Calculated properties

Task: estimate the r2SCAN+rVV10 result for a surface W atom (bonded to H and 10 W; level with the adsorbate-free surface's top heavy atom; one of 6 alike) beside reacted GeH4 (split into GeH (on W) and 3 × H (on W)) on pristine W(110) (areal coverage of 0.88 per square nanometer) (remark: other products may be lower).
Answer: bond length d(W-H) 2.04 Å, min. W-W bond distance 2.69 Å and d_max(W–W) 3.16 Å